Calculated properties

Au2CrO2 (space group P-3m1), +1% biaxial strain in the (0001) plane; r2SCAN+rVV10 (remark: doubtful: the k-mesh, or the interpolation on it, may be too coarse); total magnetic moment per atom 0.54 μB/atom
ZnAg2F4 (space group I-4); r2SCAN+SOC; heat of formation -1.60 eV per atom
ordered Ba4GeAs0.5P0.5 (space group I4/mmm); SCAN; DOS within ~0.4 eV of EF 0.523 states/eV per atom
TiTaGe2Si2 (space group Amm2); PET-MAD-S 1.6 (machine-learned potential) (remark: without LO-TO splitting); highest phonon wavenumber at q = 0 (without LO–TO splitting) 298 1/cm
NaGaH4 (space group F-43m); r2SCAN meta-GGA (remark: without LO-TO splitting); highest phonon wavenumber at q = 0 (without LO–TO splitting) 1929 1/cm
ordered Al0.5In0.5P0.25As0.25Sb0.5 (space group Cm), -1.5% uniaxial strain along [100]; HSE06 hybrid DFT; frequency of the lowest Γ-point optical mode (negative values denote imaginary frequencies) 40.04 1/cm
Mo3Ta4 (space group P6/mmm); DFT-LDA; DOS within ~0.2 eV of EF 0.937 states/eV per atom
AgGeSiP3 (space group Cm); DFT-LDA; calculated band gap 0.00 eV
Ir2V3Nb3 (space group R32); DFT (PBEsol); calculated band gap 0.00 eV
InHg2KSe4 (space group I222); AM05; average electron effective mass 0.28 m0
CoZrGe2Si2 (space group R3m); DFT (PBEsol); bulk modulus K 137 GPa
8H-silicon carbide (space group P63mc), -0.5% biaxial strain in the (0001) plane; Tersoff (force field); strain energy 0.969 meV/atom; average in-plane stress (tensile positive) -3.110 GPa